According to r2SCAN, ordered InP<sub>0.5</sub>Sb<sub>0.5</sub> (P2<sub>1</sub>/m) has a shortest distance between two atoms of 2.696 Å.
According to r2SCAN, B19′ TiPd has a shortest distance between two atoms of 2.689 Å.